Calculated properties

When trigonal Hg₂ZnSeTe₂ in #156 (at a pressure of 4 GPa) is calculated with r²SCAN (remark: doubtful), the extinction coefficient at 589 nm is 0.876.

When Zn3STe2 in C222 (C222 order) is calculated with HSE, the lattice constant a is 4.243 Å, the lattice constant b is 7.019 Å, the lattice constant c is 9.366 Å, the density is 5.756 g/cm³ and the mean distance to the nearest neighbour is 2.556 Å.